Calculated properties

r2SCAN meta-GGA predicts that orthorhombic Y3P2Se in Immm has a volume of 23 Å³ per atom.
r²SCAN+rVV10 gives monoclinic In2Cd3Te6 in Cm a volume of 35 Å³ per atom.
r2SCAN meta-GGA predicts that rhombohedral ZnAgLuS3 in R3m has an electronic permittivity of 5.81, a lowest optical vibration at Γ of 7 cm⁻¹ and a highest vibration at Γ, with the longitudinal shift of 380 cm⁻¹.
r2SCAN meta-GGA predicts that ScRh4In3 in Im-3m has a resistivity at 300 K of 17 μΩ cm.